First-principles data

- substrate-free HfO2 film 5 cation layers thick, cut parallel to the (-111) plane of the monoclinic P21/c crystal, with 5 H2O taken up on each face per 44 Å² cell: LDA on r²SCAN+rVV10 geometries (remark: the same calculation in r2SCAN+rVV10 missed its lab check) surface energy per unit area (mean of both faces, relative to the crystal and free H2O at 0 K) -1.30 J m⁻², E_ads per H2O on the clean slab (negative if exothermic) -1.466 eV
- 4H-SiC (space group P63mc), Co on Si's site, 4H polytype, charge -1, spin 2, on the hexagonal site of Si, about Cs symmetry, nucleus: Si with 4 C at 1.85 to 1.90 Å, 3.07 Å from the atom with the most spin, mean of 3 alike: r²SCAN on HSE06 geometries (remark: the ground state is unsure) local spin population from Voronoi analysis 0.025 electrons
- gaseous ZrEt: ωB97M(2)//PBE0-D3(BJ) (remark: a ground state's spin is unsure) energy of the quartet relative to the doublet 12.0 kJ/mol
- diamond cubic Si (space group Fd-3m, #227), interstitial Fe atom paired with In at a substitutional site, charge +1, spin 2, about Cs symmetry, nucleus: Si with 4 Si at 2.36 Å, 5.93 Å from the atom with the most spin, mean of 2 alike: PBEsol on HSE06 geometries (remark: another electronic state than HSE06's; not a gapped ground state in this method; the isotropic part lacks core polarization) isotropic ²⁹Si hyperfine parameter A_iso -4.02 MHz, ²⁹Si dipolar hyperfine coupling T (A∥ = a_iso + 2T) -0.69 MHz
- bond cleavage in SiCl2* yielding SiCl* and Cl* on the Ni/Si-terminated (111) facet of NiSi decorated with Si adatoms at 13.0 nm⁻², 1.16 nm² cell: rev-vdW-DF2 (remark: not checked against measurements) reaction energy relative to isolated adsorbed species, without coadsorbate interactions -0.21 eV
- the gas-phase reaction Si(NiPr2)(OMe)3 → Si(NHiPr)(OMe)3 + propene: transition-state theory on CCSD(T)//PBE0-D3(BJ) (remark: not checked against measurements) log10 of the HPL rate constant k∞ in s⁻¹ at 200 °C -19.5, log10 of the HPL rate constant k∞ in s⁻¹ at 300 °C -13.8, log10 of the HPL rate constant k∞ in s⁻¹ at 400 °C -9.7
- interstitial O in amorphous In-Ga-Zn oxide (In:Ga:Zn = 1:1:2), at a site where it rests at charge 0 as a peroxide ion, with O bonded to Ga at 1.90 Å, In at 2.47 Å, and O bonded to Ga at 1.89 Å, Zn at 2.03 Å, Fermi level at the conduction band minimum, against ½O2: r2SCAN (remark: a learned potential made the glass; not checked against measurements, and a related check on crystals missed; a single hole may be bound too weakly; one site in one model; a lower form of another sort isn't counted) E_f (q = -1) 0.74 eV
- amorphous Si3N4 with 4.3 NH2 and 4.3 NH per nm², reaction N-H* + HfCl4 → N-HfCl3* + HCl (first ligand exchange), 1.16 nm² cell: r²SCAN+rVV10 (remark: not checked against measurements; one patch of a glass that a learned potential made) E_ads before reaction (negative = bound) -2.07 eV
- am-InGaZnO4, Zn atom (neighbours O at 1.94, 1.95 and 2.01 Å; nearest metal Ga at 2.90 Å; 1.91 Å from the defect) at an O vacancy (charge +1; the missing O was bonded to 2 Ga and 2 Zn; nearest metals Ga at 1.6 Å, Zn at 1.9 Å, Zn at 2.4 Å, Ga at 2.4 Å and Zn at 3.5 Å): HSE06 on r²SCAN geometries (remark: not checked against measurements; a learned potential made the glass; the isotropic part lacks core polarization; this form is never the stable one in HSE06) ⁶⁷Zn isotropic hf coupling 204 MHz, principal ⁶⁷Zn hyperfine coupling constant of smallest magnitude 193 MHz, intermediate-magnitude principal value of the ⁶⁷Zn hyperfine tensor 196 MHz, largest-magnitude ⁶⁷Zn A-tensor principal component 222 MHz
- the aqueous cleavage of the Ge-O bond of GeH2(GeH3)-OH (a cluster model of germanium) by HF with H3O⁺, 3 further explicit waters, etchant at 1 mol/L, its parts already together, associative path: ωB97M-V/C-PCM//B3LYP-D4 (remark: this method missed its lab check; no saddle was found, so a constrained structure stands in for it) ΔG_TS2 relative to the free reactants (Ge-O breaking, T = 25 °C) 28.0 kJ mol⁻¹
- OSG network (SiCOH) of composition Si30C10O55H30 with a third as many CH3 groups as silicon atoms, one Ne atom, at one cell's bottleneck, in a ring of 11 Si and 11 O atoms, centred 1.74 Å from the nearest atom of the undisturbed glass, closest contact Ne to H 2.16 Å: rev-vdW-DF2 on r²SCAN+rVV10 geometries (remark: not checked against measurements; the glass is a bond-switching model) activation energy for permeation, from the gas phase to the top of the easiest path through the glass 0.38 eV, migration energy E_m (deepest site to the peak of the lowest-barrier path across the glass) 0.47 eV
- one Mg atom on suspended single-layer 1T-TiS2 with a closest-spaced pair of V_S, one per face: HSE06+rVV10 on r²SCAN+rVV10 geometries (remark: the same calculation in r2SCAN+rVV10 missed its lab check; the empty opening is metastable) binding strength at the deepest site, measured from the isolated atom (positive if bound) 2.19 eV, E_TS (through-sheet penetration, free atom = 0) -0.95 eV, most favorable site energy, adatom on the perfect sheet as reference 0.15 eV, relative energy of the pass-through transition state (zero: adatom on pristine sheet) 1.39 eV
- Ir–Pb pair (neutral atoms, isolated), lowest electronic state found, classical scattering by the repulsive part of the potential, by centre-of-mass energy: scalar-relativistic PBE0 (remark: not checked against measurements) σ_m at 100 eV 6.03 Å², σ_m at 300 eV 4.03 Å², σ_m at 1000 eV 2.37 Å², σ_m at 3000 eV 1.38 Å²
- the gas-phase reaction Sn(hfac)2 + H2O → Sn(OH)(hfac) + Hhfac, hfac: hexafluoroacetylacetonato: transition-state theory on r²SCAN-D4//PBE0-D3(BJ) (remark: not checked against measurements; the saddle lies below the separated products; the barrier from the reactants' complex may be much higher) log10(k′/s⁻¹), with k′ the pseudo-first-order rate constant at 100 Pa co-reactant and 200 °C -1.6, log10(k′/s⁻¹), with k′ the pseudo-first-order rate constant at 100 Pa co-reactant and 300 °C -1.0, log10(k′/s⁻¹), with k′ the pseudo-first-order rate constant at 100 Pa co-reactant and 400 °C -0.5
- aqueous cleavage of the Si-C bond of Si(OH)3-C≡CH (a cluster model of a low-k film, as made or after a plasma) by HF2⁻, 3 further explicit waters, etchant at 1 mol/L, associative path: LC-ωPBE-D3(BJ)/SMD//B3LYP-D4 (remark: this method missed its lab check; B3LYP-D4 and ωB97M-V disagree, so the saddle may be misplaced) ΔG‡ at 25 °C (maximum rise in G from the reactants or any prior minimum) 70.3 kJ mol⁻¹, log₁₀(k_TST/s⁻¹) per bond (25 °C, [etchant] = 1 M) 0.5
- α-cristobalite SiO2(101) with 4.9 single silanols per nm², adsorbed product of the step O-Ru(C5H5)* + N2H4 → O-Ru(NHNH2)* + CpH (earlier: RuCp2 binds at O-H and loses Cp as CpH), coverage 0.61 per nm²: r²SCAN on r²SCAN+rVV10 geometries (remark: the product may have lower forms) vacuum level with the adsorbate relative to that of the adsorbate-free surface -0.76 eV
- bare Ru(0001), reaction [C5H6O2]H* + Hf(NEtMe)4 → [C5H6O2]Hf(NEtMe)3* + HNEtMe (Hf(NEtMe)4 = tetrakis(ethylmethylamido)hafnium) at a full inhibitor layer of acetylacetone (enol) (bound by Hacac → C5H7O2* + ½ H2; 2.5 per nm²), 1.57 nm² cell: optB88-vdW//r²SCAN+rVV10 (remark: not checked against measurements) energy change of reaction from isolated reactants to adsorbed products -1.74 eV, ΔE_r for non-interacting reactants going to non-interacting products -0.96 eV
- clean W(110), bis(ethylbenzene)molybdenum adsorbed on a full inhibitor layer of butylphosphonic acid (bound by BuPO3H2 → PC4H10O3* + ½ H2; 5.4 per nm²), 1.48 nm² cell: transition-state theory on optB88-vdW//r²SCAN+rVV10 (remark: not checked against measurements; with estimated vibrations) log10 of the first-order rate constant for molecular desorption in s⁻¹ at 150 °C 9.2, log10 of the first-order rate constant for molecular desorption in s⁻¹ at 250 °C 11.0, log10 of the first-order rate constant for molecular desorption in s⁻¹ at 350 °C 12.1
- anatase TiO2, Fe incorporated on the Ti sublattice, charge +1, spin 3/2, about D2d symmetry, nucleus: Fe with 6 O at 1.85 to 1.86 Å, part of the defect and with the most spin: DD-PBE0 on HSE06 geometries (remark: a lower, rearranged state exists) local spin population from Voronoi analysis 2.650 electrons
- gaseous bis(acetylacetonato)tin (Sn(acac)2), C atom (bonded to H and 2 C; one of 2 alike), isolated molecule: r²SCAN+rVV10 bond length d(C-H) 1.08 Å, smallest bonded C–C distance 1.39 Å, longest C–C bond length 1.41 Å
- gaseous AlMe2(hfac), name: (hexafluoroacetylacetonato)dimethylaluminium: B2GP-PLYP-D3(BJ)//ωB97X-D3(BJ) (remark: not checked against measurements) ionisation energy (vertical) 9.53 eV, ionization energy (adiabatic) 8.76 eV, vertical electron affinity (VEA) 1.64 eV, electron affinity E(optimized neutral) − E(optimized anion) 2.23 eV, anion vertical electron detachment energy (VEDE) 2.68 eV
- monoclinic (P21/c) HfO2 with Ti on 12.5% of the cation sites, clamped to the polar phase's (111) plane at 0% biaxial strain, in its own lowest orientation, one quasi-random Hf28Ti4O64 cell: r²SCAN+rVV10 (remark: not checked against measurements; the monoclinic phase is strongly distorted) tr(ε^S)/3 (static, relative) 28.4, clamped static ε_⊥, with the long axis at approx. 55° and the twofold axis at approx. 55° to the film normal and the normal within its acute angle 24.7, mean optical dielectric constant 4.78, minimum principal value of the static relative permittivity tensor at fixed strain 16.8, intermediate principal static κ at fixed strain 27.7, largest eigenvalue of the static dielectric tensor at fixed strain 40.7
- H2-adsorbed hydroxylated m-ZrO2 (-111) surface, 4.5 bridging OH groups/nm², coverage 0.75 per nm², intact: r²SCAN+rVV10 shortest adsorbate–surface H–Zr distance 2.58 Å, largest H-H bond length change upon adsorption 0.010 Å
- (10-10)-oriented 180° domain wall in Al0.833Sc0.167N with the wurtzite structure, the zigzag inversion boundary IDB*, one random arrangement of 216 sites: r²SCAN+rVV10 average aluminum bond length within a domain 1.900 Å, average scandium bond length within a domain 2.062 Å, l_av(Al), domain wall 1.894 Å, l_av(Sc), domain wall 2.066 Å
- reaction Al(CH3CH(CH2)CH3)2(CH3)* → Al(CH3CH(CH2)CH3)2* + CH3* on Al-terminated Al3Ti(110): optB88-vdW//rev-vdW-DF2 (remark: the same calculation in rev-vdW-DF2 missed its lab check; no saddle, as the path falls straight to the products; further bonds break past the saddle; the top lies below the separated reactants or products) maximum energy along the proposed reaction path, relative to the adsorbed reactant -0.01 eV, barrier along the proposed path, relative to the gas-phase reactant -1.11 eV
- CoCp2 adsorbed on hydroxylated α-Al2O3(0001), with 15.3 bridging OH per nm², coverage 0.73 per nm², intact: ωB97M-V//r²SCAN+rVV10 (remark: not checked against measurements) E_ads (negative for stable adsorption) -0.82 eV
- reaction MeCpH* → (MeCp)* + H* on Ir(111), MeCpH: 1-methylcyclopentadiene: r²SCAN+rVV10//rev-vdW-DF2 (remark: the same calculation in rev-vdW-DF2 missed its lab check) E_TS − E_IS, with the adsorbed reactant as initial state 0.53 eV, transition-state energy referenced to the vapor-phase reactant -2.40 eV
- gas-phase reaction Al(iPr-amd)I2 → AlI2 + iPr-amd, iPr-amd: N,N'-diisopropylacetamidinate: a collision-limit estimate on ωB97M(2)//PBE0-D3(BJ) with Lindemann falloff (remark: not checked against measurements) log10 of an upper bound on the rate constant in s⁻¹ at 300 °C, in 100 Pa of N2 -26.5
- ordered PbZr0.5Ti0.5O3 (space group R3m, #160), C incorporated on the Pb sublattice, on the 3a site with 9 O neighbours at a mean 2.77 Å, with the pure elements as reservoirs: rev-vdW-DF2 with HSE06 band edges (remark: not checked against measurements) formation energy (E_F = E_g/2) 2.04 eV, equilibrium charge state for a mid-gap Fermi level 2 e
- O-vacancy defect near the interface of an amorphous SiO2 film on amorphous InGaZnO4, 0.8 Å into the amorphous InGaZnO4 from interface 1, at a site bonded to 1 Ga + 1 In + 1 Si: r2SCAN (remark: one site in one model; one charge is only metastable; the glass itself may hold the carrier; a lower structure may be missing; the same calculation in HSE06 missed its lab check) (+2/0) charge transition level above the VBM of amorphous InGaZnO4 2.21 eV
- peroxide state of self-trapped holes (charge +2) in amorphous Ga-Zn oxide with cation ratio Ga:Zn = 5:1, on atoms within a few Å of an O site at the top of the valence band, originally bonded to Zn at 1.89 Å, Ga at 1.90 Å, Zn at 1.95 Å: DD-PBE0 (remark: a learned potential made the glass; not checked against measurements, and a related check on crystals missed; one site in one model) (2+/0) defect level below the bottom of the conduction band 3.07 eV, (2+/0) defect level above the top of the valence band 1.58 eV
- Ge(100)-(2×1), with one H on each dimer atom, etch step (*Ge)2(*GeH)GeH + H2(g) → (*Ge)(*GeH)GeH2 + *GeH (H2 breaking the Ge-Ge back bond), 1.28 nm² cell: r²SCAN+rVV10 (remark: not checked against measurements) adsorption energy E_ads before reaction (negative = exothermic) -0.05 eV, energy of the product state with respect to the non-interacting reactants 0.77 eV